1. low-density amorphous InGaZnO4 (5.53 g/cm³), In atom (neighbours O at 2.02, 2.07, 2.12, 2.13 and 2.64 Å; nearest metal Zn at 3.03 Å; 2.85 Å from the defect) at interstitial H (charge +1; as a hydroxyl; nearest metals Ga at 2.3 Å, Ga at 2.3 Å, Zn at 2.5 Å, In at 2.9 Å and In at 3.0 Å): HSE06 ΔSCF on r2SCAN geometries (remark: not checked against measurements; a learned potential made the glass; includes a lasting rearrangement of the glass; without the cell's charged background, about 0.2 eV higher per unit of positive charge) In 3d binding energy relative to the average for indium in the defect-free film 0.04 eV
2. hydroxylated α-cristobalite SiO2(101) (single silanols, 4.9 OH/nm²), N atom (in C12H34HfN4; bonded to H, 2 C and Hf; donating an H bond to O; N-C 1.48 to 1.49 Å, N-Hf 2.41 Å) of reacted Hf(NEtMe)4 (turned into C12H34HfN4 (with H2 from the slab, on O)), coverage 0.61 per nm²: HSE06 ΔSCF on r2SCAN+rVV10 geometries (remark: not checked against measurements; other products may be lower) ΔBE(N 1s) relative to N bonded to 2 C and 1 Hf in Hf(NEtMe)4(g) 3.00 eV
3. clean Ru(0001), reaction [C5H6O2]H* + Hf(NMe2)4 → [C5H6O2]Hf(NMe2)3* + HNMe2 (Hf(NMe2)4 = tetrakis(dimethylamido)hafnium) at a full inhibitor layer of acetylacetone (enol) (bound by Hacac → C5H7O2* + ½ H2; 2.5 per nm²), less one molecule per cell,, 1.57 nm² cell, gas at 10 Pa: transition-state theory on r2SCAN+rVV10 (remark: not checked against measurements; a higher saddle may lie on the way; an unconfirmed saddle; the separated products may be too high; with estimated vibrations) log₁₀ of the net reaction rate per surface site (s⁻¹) at 150 °C, side reactions ignored 3.7, log₁₀ of the net reaction rate per surface site (s⁻¹) at 250 °C, side reactions ignored 1.8, log₁₀ of the net reaction rate per surface site (s⁻¹) at 350 °C, side reactions ignored 0.5
4. Si(001)-(2×1)-H surface, reaction H* + H* → H2(g) (recombinative desorption) at the two atoms of one dimer (Si-H and C-H), 2.36 nm² cell: ωB97M-V//r2SCAN+rVV10 (remark: r2SCAN+rVV10 missed its lab check on barriers) activation barrier 3.28 eV, reverse reaction barrier relative to the adsorbed product state 0.89 eV
5. amorphous Si3N4 with 4.3 NH2 and 4.3 NH per 100 Å² of surface, reaction N-H* + MoOF4 → N-MoOF3* + HF at a full inhibitor layer of acetylacetone (enol) (bound by Hacac + NH2* → C5H7O2* + NH3; 3.4 per nm²), 1.16 nm² cell: HSE06-D3(BJ)//r2SCAN+rVV10 (remark: not checked against measurements; its edge-sharing tetrahedra may be unusually reactive; one patch of a glass that a learned potential made; the slab has a lower form) adsorbed-product state energy with respect to the isolated reactants 0.38 eV, ΔEr for non-interacting reactants going to non-interacting products 0.68 eV
6. the gas-phase dissociative ionization e⁻ + CF3CH=CHF → CF3CHCF⁺ (rearranged) + H + 2 e⁻, parent molecule: (E)-1,3,3,3-tetrafluoropropene: ωB97M-V//ωB97X-D3(BJ) minimum energy thermochemically required for the reaction at 0 K 11.71 eV
7. clean Mo(110), MoO2Br2 adsorbed on a full inhibitor layer of (dimethylamino)trimethylsilane (bound by SiMe3(NMe2) → SiC5H14N* + ½ H2; 2.0 per nm²), less one molecule per cell,, 1.54 nm² cell: r2SCAN+rVV10 shortest adsorbate–surface O–Mo distance (O of the adsorbate, Mo of the surface) 2.04 Å, closest Mo···Mo contact between the adsorbed molecule and the surface 2.30 Å, vertical distance of the precursor's Mo above the undisturbed layer's highest heavy atom -2.9 Å, net Bader charge on the adsorbed molecule -2.47 e
8. monoclinic HfO2 (P21/c), K migration by the interstitial mechanism, path: the lowest for long-range travel along one line, charge +1: DFT (r2SCAN) (remark: a rival form or path lies close; not checked against measurements) pressure derivative of the migration barrier, dE_m/dP 8.5 Å³, strain derivative of the migration barrier for biaxial strain in the (001) plane (tensile positive) -121 meV/%, dE_m/dε (uniaxial stress ∥ [100], tensile ε > 0) -86 meV/%
9. alpha-Al2O3 (R-3c, #167), Sb incorporated on the Al sublattice (Sb_Al), charge -3, spin 1/2, about C1 symmetry, nucleus: O with 3 Al at 1.77 to 1.92 Å and 1 Sb at 2.12 Å, 2.12 Å from the atom with the most spin: hybrid DFT (HSE06) (remark: this charge is never the stable one) ¹⁷O A-tensor eigenvalue of smallest magnitude -15.2 MHz, intermediate-magnitude principal value of the ¹⁷O hyperfine tensor -16.3 MHz, principal component of A(¹⁷O) with the largest absolute value -35.9 MHz, core correction A1c to the ¹⁷O Fermi-contact hyperfine coupling 4.37 MHz
10. beta-Ga2O3, missing O atom (V_O), on the O site with 4 Ga neighbours at a mean 2.01 Å, net spin 0 μB at charge +2 and 1 μB at charge +1, in a metastable form at charge +1: DD-r2SCAN (remark: one charge is never the lowest (negative U); the host also self-traps holes; such values missed their lab check) FWHM at 0 K of the luminescence from hole capture by a centre of charge +1 0.55 eV
11. MoSi2(10-11) surface reaction MoO(OH)* → MoO2* + H* (hexagonal crystal structure, Si-terminated slab): rev-vdW-DF2 (remark: this method puts whole depositions too far uphill) reaction energy for separately adsorbed reactants and products -0.39 eV
12. Si(100)-(2×1) with 0.5 ML OH and 0.5 ML H (one of each on every dimer, OH all on one side of the row), band of the Hf-Cl stretch of Cl bonded to Hf (2 modes per cell) at the reacting site after the step O-H* + HfCl4 → O-HfCl3* + HCl, 1.2 nm² cell: r2SCAN+rVV10 (remark: the product may have lower forms) mean length of the bonds involved in the stretch 2.345 Å, k∥ (Cartesian, interatomic, along the bond) 13.1 eV/Å², participation of the named motion in the band 79 %